Computed values

rev-vdW-DF2 predicts that the band of the O-H stretch of weakly hydrogen-bonded OH bonded to Si (the higher in wavenumber of 2 such; one mode per cell) at the reacting site after the step O-SiMe3* + ZnEt2 → O-ZnEt* + SiMe3Et (earlier: SiMe3(NMe2) binds at O-H and loses NMe2 as HNMe2) on α-cristobalite SiO2(101) with 4.9 single silanols per nm² (1.6 nm² cell) (remark: not checked against measurements; the product may have lower forms) has an infrared intensity (per cell, field normal to the surface) of 81 km/mol.